Relaxed structures from a DFT study of Sb on Si's site near the interface of SiO2 on Si0.75Ge0.25(001) strained to Si

They can include metastable forms and reference structures, such as a clean host or a free molecule. Learned potentials proposed many of the starting structures, and made any amorphous part.

A periodic cell (Ge20H6O69SbSi112, charge -1), relaxed in r2SCAN:
208
Lattice="10.8886 0 0 0 10.8886 0 0.5327 0.1803 30.2467" pbc="T T T"
O 2.833 8.187 0.144
O 8.34 2.695 0.241
Si 4.438 4.097 0.613
Si 1.682 7.085 0.586
Si 3.956 9.311 0.612
Si 1.284 1.283 0.708
Si 7.266 1.544 0.75
Si 7.463 7.363 0.747
Si 9.153 9.088 0.734
Si 9.45 3.766 0.838
Si 2.841 5.4 1.828
Si 0.107 8.182 1.95
Si 5.593 8.192 1.932
Si 2.832 0.027 1.95
Si 5.693 2.744 2.04
Si 8.324 5.51 1.961
Si 8.305 10.832 2.087
Si 0.056 2.603 2.183
Si 4.215 6.763 3.25
Si 4.217 1.388 3.313
Si 1.516 4.067 3.308
Si 1.477 9.539 3.327
Si 7.002 4.132 3.388
Si 9.706 6.793 3.365
Si 6.86 9.539 3.4
Si 9.621 1.263 3.515
Si 2.872 8.156 4.643
Si 2.879 2.746 4.7
Ge 5.535 5.429 4.736
Si 8.3 8.173 4.703
Si 8.311 2.739 4.774
Ge 0.145 5.399 4.751
Ge 0.132 10.802 4.832
Ge 5.508 10.895 4.779
Ge 1.519 1.385 6.144
Si 4.187 4.064 6.15
Ge 1.534 6.824 6.123
Ge 6.943 6.826 6.136
Si 4.152 9.485 6.131
Ge 6.925 1.395 6.17
Si 9.661 4.047 6.17
Si 9.613 9.462 6.184
Si 5.537 2.739 7.545
Si 2.862 5.432 7.534
Si 8.296 5.414 7.514
Si 10.996 8.133 7.531
Si 5.538 8.177 7.521
Si 2.839 10.857 7.524
Si 8.292 10.871 7.537
Si 11.009 2.713 7.552
Si 4.175 1.361 8.871
Si 9.627 1.36 8.913
Si 1.501 4.061 8.892
Si 6.936 4.068 8.892
Si 4.194 6.814 8.904
Si 9.637 6.771 8.883
Si 1.468 9.501 8.88
Si 6.919 9.515 8.883
Si 8.281 8.14 10.229
Si 2.861 2.722 10.267
Si 8.281 2.734 10.292
Ge 5.558 5.419 10.287
Ge 10.979 5.382 10.278
Si 2.835 8.184 10.269
Ge 10.977 10.84 10.289
Ge 5.535 10.893 10.255
Ge 1.498 1.361 11.676
Ge 6.881 1.401 11.709
Si 4.197 4.049 11.689
Si 9.625 4.045 11.723
Ge 1.476 6.791 11.669
Ge 6.957 6.802 11.706
Si 4.18 9.544 11.656
Si 9.575 9.466 11.653
Si 2.865 5.411 13.041
Si 10.915 8.113 13.024
Si 5.531 8.199 13.005
Si 8.197 10.803 13.008
Si 10.975 2.669 13.07
Si 8.313 5.42 13.131
Si 2.887 10.906 13.074
Si 5.523 2.77 13.162
Si 9.547 1.249 14.334
Si 1.481 9.445 14.252
Si 1.498 4.039 14.376
Si 4.219 6.837 14.355
Si 6.86 9.486 14.439
Si 6.942 4.107 14.536
Si 9.607 6.825 14.53
Si 4.162 1.409 14.55
Si 11.044 10.795 15.555
Si 2.766 8.125 15.676
Si 8.306 2.611 15.799
Ge 11.045 5.391 15.79
Ge 5.703 5.714 15.834
Si 2.971 2.974 15.9
Si 8.191 8.187 15.87
Ge 5.523 10.861 15.88
O 1.083 1.074 16.206
O 10.604 9.975 16.889
Si 10.027 3.635 17.013
Si 4.115 4.6 17.052
Si 1.719 6.588 17.118
Si 3.911 9.559 17.086
Si 7.179 1.082 17.21
O 2.303 2.708 17.443
Si 0.807 2.07 17.471
Ge 6.911 7.038 17.506
Si 9.169 9.518 17.492
O 2.953 5.622 17.616
H 2.969 10.511 17.742
O 8.257 10.864 17.754
O 4.833 3.911 18.338
H 9.642 4.196 18.344
O 0.989 7.261 18.379
O 6.529 1.87 18.483
Si 5.347 8.534 18.577
O 0.441 1.281 18.842
O 9.392 8.733 18.883
Si 6.117 3.314 19.101
O 7.378 4.294 19.072
Si 8.195 5.72 19.305
O 5.89 9.887 19.378
Sb 10.571 7.421 19.83
O 4.794 7.556 19.787
Si 10.98 1.601 20.391
O 0.821 8.961 20.536
O 5.668 3.12 20.631
O 9.385 1.456 20.697
O 0.598 3.103 20.688
O 7.845 6.09 20.928
Si 5.75 10.447 20.893
O 4.665 0.747 21.098
O 0.855 0.566 21.383
O 3.137 2.898 21.399
Si 4.745 7.718 21.396
O 7.185 10.991 21.357
Si 4.625 2.308 21.539
O 1.815 5.25 21.452
Si 1.728 3.633 21.71
Si 11.253 9.933 21.705
Si 8.695 0.426 21.757
O 5.267 9.195 21.811
O 9.609 9.981 21.817
O 3.22 7.506 21.874
O 5.626 6.606 22.162
Si 7.111 6 22.358
Si 2.423 6.285 22.537
O 7.024 4.469 22.909
O 5.166 2.513 23.06
O 8.664 1.095 23.23
O 1.182 3.303 23.197
O 0.896 9.49 23.179
O 3.442 5.359 23.385
O 1.306 6.885 23.529
O 7.821 6.893 23.525
Si 6.178 3.482 23.874
H 1.738 3.48 23.962
Si 0.687 8.236 24.167
O 10.026 7.924 24.43
Si 8.069 1.222 24.711
O 7.133 2.542 24.781
O 5.323 4.405 24.899
Si 3.902 5.155 24.903
Si 8.647 7.241 24.866
O 7.216 10.771 25.106
O 2.734 4.211 25.529
O 4.008 6.585 25.632
O 1.375 8.575 25.581
O 9.32 1.435 25.723
O 8.872 5.853 25.697
O 7.929 8.321 25.856
O 5.432 8.835 25.956
Si 6.894 9.54 26.117
H 2.822 10.604 26.077
O 0.776 2.655 26.366
Si 4.543 7.684 26.691
Si 2.154 9.45 26.689
Si 10.159 2.234 26.84
Si 2.042 3.548 26.826
O 9.39 3.629 27.177
Si 9.017 5.213 27.175
O 3.273 8.449 27.345
O 3.142 2.61 27.545
O 5.306 4.159 27.636
O 6.952 10.181 27.618
O 1.627 4.748 27.816
O 5.408 6.852 27.794
O 1.106 9.994 27.8
O 10.201 6.037 27.941
O 5.396 1.447 27.956
O 7.619 5.39 27.963
O 10.33 1.201 28.087
Si 4.589 2.821 28.227
Si 6.049 5.45 28.306
Si 6.181 0.226 28.694
Si 0.598 5.521 28.787
Si 11.008 10.791 28.8
O 9.909 9.754 29.402
O 1.416 6.723 29.494
O 5.13 10.189 29.516
H 7.716 7.309 29.558
O 7.247 0.926 29.68
O 4.43 3.119 29.814
O 10.933 4.458 29.861
O 5.832 5.333 29.918
H 2.35 2.403 29.965
O 0.923 0.374 30.116

A periodic cell (Ge20H6O69SbSi112, charge -1), relaxed in r2SCAN:
208
Lattice="10.8886 0 0 0 10.8886 0 0.5327 0.1803 30.2467" pbc="T T T"
O 8.344 2.707 0.249
O 2.837 8.201 0.154
Si 4.452 4.111 0.621
Si 1.686 7.096 0.591
Si 3.959 9.327 0.619
Si 1.291 1.304 0.724
Si 9.156 9.109 0.738
Si 7.271 1.558 0.761
Si 9.456 3.784 0.833
Si 7.467 7.38 0.752
Si 2.849 5.413 1.833
Si 5.596 8.207 1.938
Si 2.833 0.037 1.962
Si 8.327 5.523 1.964
Si 0.108 8.194 1.952
Si 5.697 2.755 2.052
Si 8.307 10.845 2.099
Si 0.059 2.626 2.189
Si 4.219 1.397 3.323
Si 1.522 4.081 3.317
Si 4.219 6.776 3.257
Si 1.476 9.546 3.336
Si 7.007 4.144 3.396
Si 9.707 6.804 3.371
Si 6.861 9.55 3.409
Si 9.625 1.279 3.521
Si 2.878 2.752 4.71
Ge 5.536 5.437 4.744
Si 2.871 8.163 4.652
Si 8.299 8.178 4.711
Si 8.312 2.747 4.783
Ge 0.145 5.408 4.76
Ge 0.128 10.81 4.84
Ge 5.507 10.901 4.79
Ge 1.534 6.83 6.135
Ge 6.943 6.83 6.147
Si 4.15 9.49 6.143
Ge 1.52 1.387 6.152
Ge 6.925 1.401 6.18
Si 4.187 4.069 6.158
Si 9.662 4.05 6.181
Si 9.607 9.468 6.192
Si 2.858 5.43 7.545
Si 8.294 5.414 7.525
Si 10.993 8.14 7.539
Si 5.533 8.177 7.532
Si 2.835 10.858 7.537
Si 5.535 2.741 7.555
Si 11.006 2.708 7.562
Si 8.281 10.87 7.55
Si 4.172 1.363 8.883
Si 9.624 1.351 8.923
Si 1.498 4.054 8.901
Si 6.932 4.068 8.905
Si 4.19 6.812 8.916
Si 9.636 6.774 8.889
Si 1.462 9.502 8.896
Si 6.901 9.518 8.903
Si 8.273 8.139 10.231
Si 2.855 2.714 10.281
Si 8.277 2.724 10.295
Ge 5.55 5.416 10.303
Ge 10.978 5.379 10.282
Si 2.826 8.176 10.28
Ge 10.968 10.834 10.312
Ge 5.506 10.887 10.285
Ge 1.495 1.355 11.697
Ge 6.88 1.391 11.717
Si 4.186 4.044 11.705
Si 9.621 4.039 11.716
Ge 1.478 6.776 11.683
Ge 6.954 6.806 11.712
Si 9.568 9.441 11.669
Si 4.138 9.536 11.691
Si 10.893 8.061 13.042
Si 5.527 8.205 13.012
Si 8.203 10.796 13.014
Si 10.985 2.691 13.072
Si 2.861 5.406 13.072
Si 8.309 5.406 13.12
Si 2.81 10.863 13.135
Si 5.514 2.756 13.164
Si 9.577 1.25 14.307
Si 1.365 9.405 14.34
Si 1.473 4.061 14.419
Si 4.217 6.855 14.371
Si 6.859 9.487 14.447
Si 4.149 1.375 14.531
Si 6.943 4.111 14.522
Si 9.606 6.758 14.559
Si 8.314 2.61 15.738
Si 2.746 8.109 15.703
Si 10.838 10.685 15.665
Ge 5.717 5.721 15.84
Si 2.976 2.944 15.864
Ge 11.028 5.371 15.921
Si 8.23 8.184 15.854
Ge 5.513 10.863 15.892
O 1.042 0.755 16.424
Si 10.037 3.517 17.032
Si 4.146 4.546 17.025
Si 3.869 9.588 17.092
Si 7.205 1.105 17.161
Si 1.775 6.564 17.195
Si 9.367 9.696 17.203
O 2.314 2.596 17.375
Si 0.825 1.951 17.491
Ge 6.841 7.163 17.496
O 2.994 5.549 17.616
O 8.301 10.885 17.647
H 2.951 10.54 17.764
O 4.867 3.827 18.292
H 9.598 3.764 18.413
O 6.646 1.883 18.484
O 1.249 7.274 18.526
Si 5.296 8.613 18.602
O 9.92 9.027 18.553
O 9.488 6.119 18.756
O 0.485 1.301 18.935
O 7.404 4.363 18.967
Si 6.185 3.324 19.061
Si 7.986 5.872 19.198
O 5.887 9.958 19.369
O 4.802 7.628 19.827
Sb 10.676 7.64 19.774
Si 11.028 1.706 20.46
O 5.767 3.185 20.605
O 1.041 9.114 20.58
O 0.659 3.214 20.685
O 9.43 1.577 20.76
O 7.822 6.17 20.833
Si 5.798 10.527 20.885
O 4.725 0.838 21.091
O 7.255 0.152 21.308
O 3.216 3.02 21.342
O 1.882 5.362 21.45
Si 4.783 7.81 21.437
O 0.898 0.711 21.494
Si 4.69 2.404 21.51
Si 8.759 0.469 21.747
Si 1.804 3.743 21.69
Si 0.472 10.039 21.725
O 9.699 10.041 21.733
O 5.326 9.287 21.823
O 3.276 7.614 21.958
O 5.678 6.695 22.182
Si 7.164 6.076 22.31
Si 2.46 6.377 22.566
O 7.08 4.548 22.871
O 5.21 2.614 23.035
O 1.282 3.389 23.18
O 0.912 9.589 23.231
O 8.699 1.054 23.253
O 3.468 5.432 23.412
O 1.321 6.964 23.538
O 7.934 6.951 23.451
Si 6.237 3.566 23.848
H 1.846 3.548 23.942
Si 0.72 8.316 24.193
O 10.065 8.002 24.49
Si 8.084 1.253 24.714
O 7.192 2.607 24.735
Si 8.678 7.296 24.845
O 5.388 4.486 24.883
Si 3.944 5.198 24.918
O 7.186 10.838 25.132
O 2.796 4.22 25.536
O 1.434 8.629 25.6
O 9.328 1.457 25.736
O 8.869 5.905 25.684
O 4.018 6.613 25.678
O 7.908 8.364 25.808
O 5.422 8.874 25.979
Si 6.885 9.58 26.118
H 2.872 10.654 26.152
O 0.797 2.68 26.355
Si 4.554 7.716 26.729
Si 2.188 9.493 26.732
Si 10.179 2.267 26.836
Si 2.066 3.569 26.82
O 9.412 3.668 27.152
Si 9.028 5.251 27.156
O 3.289 8.477 27.397
O 3.151 2.628 27.559
O 5.315 4.183 27.64
O 6.963 10.195 27.631
O 1.635 4.771 27.803
O 5.431 6.882 27.821
O 1.116 10.025 27.826
O 10.215 6.069 27.927
O 5.412 1.468 27.961
O 7.633 5.409 27.955
O 10.351 1.243 28.093
Si 4.602 2.841 28.232
Si 6.067 5.47 28.313
Si 6.188 0.243 28.703
Si 0.604 5.539 28.777
Si 11.011 10.827 28.813
O 9.906 9.791 29.409
O 1.423 6.732 29.498
O 5.131 10.21 29.524
H 7.72 7.325 29.563
O 7.252 0.939 29.694
O 4.445 3.135 29.82
O 10.926 4.474 29.846
O 5.856 5.341 29.926
H 2.367 2.42 29.982
O 0.916 0.405 30.137

A periodic cell (Ge20H6O69SbSi112, net moment 1 μB), relaxed in r2SCAN:
208
Lattice="10.8886 0 0 0 10.8886 0 0.5327 0.1803 30.2467" pbc="T T T"
O 2.833 8.202 0.148
O 8.349 2.71 0.248
Si 4.418 4.121 0.629
Si 1.675 7.107 0.591
Si 3.956 9.324 0.619
Si 1.287 1.294 0.709
Si 9.155 9.1 0.743
Si 7.27 1.566 0.757
Si 9.455 3.785 0.841
Si 7.466 7.378 0.754
Si 2.831 5.421 1.84
Si 5.597 8.209 1.935
Si 2.842 0.046 1.952
Si 5.699 2.772 2.041
Si 8.333 5.528 1.965
Si 0.112 8.205 1.96
Si 8.311 10.851 2.089
Si 0.069 2.625 2.181
Si 4.23 1.407 3.311
Si 1.522 4.083 3.318
Si 4.224 6.78 3.251
Si 1.492 9.558 3.329
Si 7.015 4.15 3.389
Si 9.716 6.808 3.369
Si 6.869 9.555 3.399
Si 9.636 1.279 3.51
Si 2.89 8.177 4.641
Si 2.895 2.764 4.7
Ge 5.552 5.449 4.734
Si 8.313 8.19 4.699
Si 8.33 2.757 4.769
Ge 0.156 5.418 4.756
Ge 0.151 10.824 4.829
Ge 5.523 10.915 4.776
Ge 1.542 1.399 6.143
Si 4.21 4.08 6.144
Ge 1.555 6.842 6.117
Ge 6.965 6.839 6.136
Si 4.173 9.503 6.129
Ge 6.946 1.412 6.162
Si 9.68 4.06 6.17
Si 9.633 9.479 6.17
Si 0.148 2.73 7.549
Si 5.563 2.758 7.538
Si 8.32 5.426 7.514
Si 2.888 5.451 7.523
Si 5.565 8.196 7.515
Si 11.017 8.153 7.516
Si 2.865 10.873 7.523
Si 8.322 10.892 7.52
Si 4.207 1.379 8.864
Si 9.655 1.375 8.904
Si 1.538 4.077 8.88
Si 6.963 4.079 8.892
Si 4.221 6.831 8.894
Si 9.676 6.783 8.871
Si 1.482 9.518 8.869
Si 6.959 9.534 8.863
Si 2.851 8.199 10.245
Si 8.321 8.157 10.203
Ge 5.587 10.915 10.233
Si 2.896 2.741 10.259
Si 8.32 2.749 10.288
Ge 5.583 5.434 10.278
Ge 11.026 5.398 10.269
Ge 11.006 10.865 10.284
Si 9.611 9.473 11.635
Si 4.204 9.57 11.596
Ge 1.523 1.396 11.668
Ge 6.932 1.407 11.709
Si 4.233 4.063 11.688
Si 9.678 4.058 11.706
Ge 1.53 6.794 11.673
Ge 6.996 6.826 11.673
Si 5.523 8.204 12.934
Si 10.965 8.131 13.009
Si 8.228 10.78 13.005
Si 2.953 10.949 13.022
Si 11.001 2.682 13.086
Si 2.909 5.408 13.068
Si 8.368 5.448 13.082
Si 5.574 2.792 13.152
Si 1.603 9.438 14.179
Si 9.591 1.174 14.367
Si 1.529 4.056 14.411
Si 4.302 6.84 14.351
Si 6.806 9.482 14.379
Si 4.19 1.449 14.532
Si 7.032 4.131 14.494
Si 9.665 6.821 14.504
Si 0.354 10.812 15.478
Si 2.854 8.139 15.642
Si 8.369 2.634 15.749
Ge 11.079 5.417 15.846
Ge 5.814 5.716 15.839
Si 8.15 8.139 15.774
Si 3.025 2.998 15.934
Ge 5.539 10.908 15.866
O 1.233 1.054 16.226
Si 9.004 10.11 16.517
O 10.619 9.959 16.771
Si 10.079 3.606 17.019
Si 4.206 4.627 17.067
Si 1.82 6.623 17.096
Si 3.962 9.575 17.079
Si 7.165 1.207 17.173
Si 0.876 2.055 17.473
O 2.361 2.727 17.485
O 3.049 5.663 17.595
Ge 6.948 7.122 17.57
O 8.244 10.94 17.711
H 3.006 10.477 17.782
H 9.636 3.938 18.382
O 4.946 4.036 18.389
O 1.208 7.309 18.434
O 6.607 1.98 18.487
Si 5.335 8.546 18.628
O 0.435 1.208 18.783
Sb 10.399 7.959 19.088
Si 6.203 3.396 19.156
O 7.492 4.38 19.185
O 9.619 6.15 19.306
Si 8.017 5.899 19.439
O 5.896 9.867 19.449
O 4.765 7.53 19.79
Si 10.957 1.286 20.359
O 9.356 1.188 20.67
O 5.739 3.14 20.663
O 0.62 2.7 20.878
O 11.186 8.204 20.864
O 7.696 6.28 20.996
Si 5.652 10.419 20.959
O 4.64 0.783 21.065
O 0.751 10.877 21.072
O 3.185 2.93 21.351
Si 4.578 7.681 21.399
Si 4.656 2.332 21.541
O 7.075 10.904 21.517
O 1.595 5.036 21.607
Si 8.614 0.312 21.83
Si 1.712 3.418 21.818
O 3.045 7.335 21.756
O 4.996 9.198 21.806
Si 11.015 9.54 21.762
O 9.413 9.796 21.943
O 5.496 6.656 22.236
Si 6.987 6.084 22.444
Si 2.313 6.135 22.55
O 6.969 4.527 22.906
O 5.186 2.506 23.063
O 8.689 1.088 23.239
O 0.825 9.309 23.196
O 1.351 2.952 23.32
O 3.436 5.284 23.355
O 7.683 6.953 23.62
O 1.321 6.753 23.656
Si 6.175 3.497 23.884
H 1.828 3.326 24.068
Si 0.652 8.093 24.252
O 9.99 7.776 24.458
Si 8.086 1.236 24.726
O 7.168 2.571 24.759
O 5.306 4.393 24.914
Si 3.888 5.154 24.888
Si 8.576 7.22 24.941
O 7.224 10.791 25.114
O 2.717 4.237 25.545
O 4.019 6.606 25.572
O 9.335 1.448 25.731
O 8.746 5.815 25.746
O 1.3 8.517 25.654
O 7.954 8.357 25.922
O 5.446 8.848 25.936
H 2.771 10.556 26.012
Si 6.896 9.566 26.137
O 0.765 2.692 26.401
Si 4.555 7.686 26.656
Si 2.137 9.425 26.699
Si 10.158 2.239 26.868
Si 2.038 3.576 26.852
O 9.361 3.613 27.218
Si 8.984 5.194 27.223
O 3.285 8.441 27.323
O 3.137 2.629 27.556
O 6.941 10.211 27.629
O 5.305 4.17 27.652
O 1.646 4.784 27.84
O 5.425 6.852 27.75
O 1.139 10.002 27.834
O 10.199 6.036 27.919
O 5.387 1.466 27.972
O 10.337 1.191 28.098
O 7.619 5.375 28.062
Si 4.581 2.838 28.245
Si 6.036 5.463 28.327
Si 6.173 0.249 28.711
Si 0.592 5.548 28.79
Si 11.017 10.789 28.819
O 9.916 9.746 29.406
O 1.392 6.759 29.502
O 5.127 10.204 29.525
H 7.719 7.328 29.565
O 7.244 0.946 29.693
O 4.418 3.137 29.832
H 2.341 2.396 29.943
O 10.927 4.481 29.86
O 5.774 5.384 29.932
O 0.908 0.376 30.148

A periodic cell (Ge20H6O69SbSi112, charge +1), relaxed in r2SCAN:
208
Lattice="10.8886 0 0 0 10.8886 0 0.5327 0.1803 30.2467" pbc="T T T"
O 2.844 8.208 0.139
O 8.361 2.713 0.234
Si 4.43 4.114 0.615
Si 1.687 7.111 0.576
Si 3.969 9.327 0.607
Si 1.296 1.306 0.709
Si 7.285 1.566 0.74
Si 7.47 7.382 0.742
Si 9.161 9.1 0.733
Si 9.466 3.792 0.825
Si 2.842 5.424 1.823
Si 2.853 0.052 1.938
Si 8.339 5.533 1.949
Si 0.12 8.207 1.945
Si 5.605 8.213 1.927
Si 5.71 2.77 2.028
Si 8.321 10.855 2.078
Si 0.078 2.641 2.174
Si 4.228 6.785 3.238
Si 4.236 1.413 3.298
Si 1.529 4.097 3.306
Si 1.497 9.566 3.312
Si 7.02 4.156 3.374
Si 9.721 6.815 3.353
Si 6.875 9.563 3.388
Si 9.641 1.291 3.496
Si 2.892 8.185 4.626
Si 2.899 2.772 4.684
Ge 0.16 5.428 4.741
Ge 5.556 5.454 4.718
Si 8.319 8.198 4.686
Ge 5.527 0.033 4.762
Si 8.334 2.767 4.756
Ge 0.154 10.833 4.812
Ge 1.54 1.411 6.125
Ge 6.947 1.421 6.146
Si 4.21 4.089 6.129
Ge 6.965 6.849 6.118
Ge 1.554 6.852 6.103
Si 4.175 9.513 6.113
Si 9.681 4.075 6.156
Si 9.637 9.491 6.157
Si 0.145 2.744 7.532
Si 5.561 2.765 7.52
Si 8.319 5.443 7.5
Si 2.887 5.462 7.505
Si 0.131 8.166 7.504
Si 5.564 8.205 7.498
Si 2.862 10.886 7.503
Si 8.319 10.901 7.505
Si 4.197 1.392 8.846
Si 6.953 9.545 8.849
Si 9.649 1.39 8.883
Si 1.531 4.095 8.864
Si 6.957 4.092 8.869
Si 4.22 6.841 8.876
Si 9.665 6.81 8.861
Si 1.494 9.524 8.854
Si 2.89 2.76 10.24
Ge 11.019 5.427 10.248
Si 2.866 8.208 10.24
Si 8.308 8.178 10.206
Ge 5.565 10.916 10.212
Ge 11.004 10.871 10.247
Si 8.304 2.76 10.264
Ge 5.579 5.445 10.257
Ge 1.526 1.388 11.627
Si 9.612 9.506 11.621
Si 4.223 9.564 11.613
Ge 6.891 1.424 11.675
Si 4.222 4.088 11.671
Si 9.656 4.088 11.664
Ge 1.521 6.823 11.658
Ge 6.979 6.83 11.667
Si 11.004 2.717 12.997
Si 2.898 5.437 13.05
Si 5.552 8.208 12.983
Si 10.97 8.173 12.997
Si 8.226 10.84 12.969
Si 2.939 10.941 13.007
Si 5.54 2.797 13.135
Si 8.348 5.458 13.075
Si 1.545 9.517 14.214
Si 9.557 1.337 14.255
Si 1.516 4.042 14.344
Si 4.242 6.882 14.384
Si 6.881 9.514 14.388
Si 4.165 1.434 14.513
Si 6.997 4.13 14.475
Si 9.671 6.84 14.464
Si 11.088 10.932 15.414
Ge 11.073 5.405 15.748
Si 2.765 8.174 15.698
Si 8.341 2.678 15.773
Ge 5.714 5.633 15.834
Si 8.274 8.219 15.792
Ge 5.566 10.906 15.811
Si 2.925 2.945 15.894
O 1.018 1.218 16.19
O 10.608 10.045 16.7
Si 4.092 4.542 17.047
Si 4 9.602 17.042
Si 7.187 1.144 17.136
Si 9.998 3.751 17.052
Si 1.738 6.556 17.094
Ge 6.882 7.158 17.384
Si 9.19 9.618 17.37
Si 0.758 2.144 17.516
O 2.269 2.752 17.472
O 3.001 5.639 17.586
O 8.252 10.912 17.679
H 3.144 10.585 17.768
H 9.516 4.357 18.333
O 6.546 1.879 18.447
O 4.722 3.833 18.37
O 0.94 7.042 18.429
Si 5.355 8.578 18.626
O 0.372 1.25 18.823
O 9.677 8.924 18.755
Si 5.986 3.222 19.126
O 7.171 4.345 19.125
Sb 0.766 8.88 19.06
Si 7.626 5.848 19.361
O 5.848 9.895 19.472
O 4.871 7.486 19.757
Si 10.902 1.39 20.409
O 9.307 1.245 20.692
O 5.603 2.989 20.65
O 0.547 2.831 20.86
O 7.851 6.138 20.927
O 0.444 8.425 20.936
Si 5.655 10.384 21.019
O 0.733 0.157 21.201
O 4.565 0.67 21.225
Si 4.684 7.603 21.378
O 3.095 2.834 21.487
O 7.073 10.918 21.52
Si 4.572 2.24 21.641
O 1.631 5.077 21.6
O 3.141 7.304 21.697
O 5.125 9.088 21.838
Si 8.593 0.369 21.873
Si 1.647 3.466 21.86
Si 11.033 9.682 21.908
O 5.613 6.514 22.11
O 9.431 9.889 22.069
Si 7.099 5.973 22.417
Si 2.36 6.167 22.543
O 7.049 4.424 22.877
O 5.185 2.492 23.116
O 8.623 1.202 23.244
O 1.175 3.065 23.346
O 0.828 9.432 23.343
O 3.463 5.308 23.355
O 1.395 6.858 23.617
O 7.768 6.887 23.554
Si 6.198 3.481 23.913
H 1.693 3.344 24.109
Si 0.682 8.13 24.304
O 10.029 7.745 24.441
Si 8.081 1.255 24.762
O 7.142 2.575 24.854
O 5.358 4.463 24.88
Si 3.91 5.17 24.893
Si 8.613 7.192 24.916
O 7.244 10.784 25.103
O 2.758 4.221 25.534
O 4.012 6.621 25.579
O 9.358 1.441 25.732
O 8.76 5.795 25.728
O 1.296 8.47 25.739
O 7.958 8.339 25.857
O 5.46 8.843 25.925
H 2.767 10.526 25.998
Si 6.913 9.554 26.122
O 0.792 2.691 26.382
Si 4.575 7.689 26.665
Si 2.157 9.415 26.737
Si 2.067 3.57 26.846
Si 10.188 2.237 26.865
O 9.388 3.608 27.208
Si 9.007 5.186 27.213
O 3.322 8.449 27.352
O 3.161 2.616 27.545
O 5.328 4.158 27.634
O 6.968 10.193 27.615
O 5.455 6.841 27.736
O 1.67 4.78 27.826
O 10.224 6.036 27.892
O 1.184 10.016 27.877
O 5.413 1.453 27.953
O 10.37 1.195 28.095
O 7.643 5.366 28.051
Si 4.607 2.825 28.233
Si 6.059 5.451 28.315
Si 6.199 0.238 28.697
Si 0.613 5.55 28.773
Si 11.032 10.795 28.835
O 9.923 9.749 29.397
O 1.411 6.762 29.483
O 5.152 10.197 29.513
H 7.719 7.334 29.553
O 7.269 0.941 29.675
O 4.438 3.126 29.819
O 10.937 4.488 29.843
H 2.344 2.391 29.924
O 5.79 5.373 29.919
O 0.89 0.388 30.18
